{"compound": "pristine W(110)", "system": "MoCl5 adsorbed on a full inhibitor layer of acetic acid (bound by AcOH → C2H3O2* + ½ H2; 7.4 per nm²), at a gas pressure of 10 Pa, in a 1.48 nm² simulation cell", "method": "transition-state theory on r2SCAN+rVV10", "remark": "not checked against measurements; each molecule is taken to wait as the bound ion; the adsorbed precursor is ionized, so this holds only at about one per cell; with estimated vibrations", "log10 θ_mol,eq (fractional, non-reactive) at 400 °C": -0.4}